Calculated properties

r²SCAN+rVV10 predicts that an unsupported (-101) nanosheet comprising 8 cationic layers of m-Hf0.5Zr0.5O2 (P21/c) (alternating Hf and Zr planes, 5 H2O adsorbed per 35 Å² cell on each surface) (remark: not checked against measurements) has a tensile surface stress along the 5.21 Å in-plane lattice vector (compression negative) of -0.26 N/m and an in-plane surface stress normal to the 5.21 Å lattice vector (positive = tensile) of 1.76 N/m.